Formula  Symmetry  Method  Average volume per atom [Å3/atom]
W5Si3Te3Se7S6  Pm  r2SCAN+rVV10  25.3